Computed values

[PBEsol] Pb8S5Se3 [Cm], Cm order with 50% unlike pairs: energy relative to the Cm order with 42% unlike pairs = 0.133 meV/atom
[M06-SX] triclinic W2MoSe3STe2 [P1, #1], ordered P1 structure with 38% unlike-atom pairs (remark: doubtful: it includes the strain energy of another functional's geometry): energy relative to the Cm order with 42% unlike pairs = -4.993 meV/atom